{"compound": "NbSiC2", "space_group": "P3m1", "method": "PET-MAD-S 1.6 (machine-learned potential)", "remark": "without LO-TO splitting", "top optical phonon [cm⁻¹]": 826}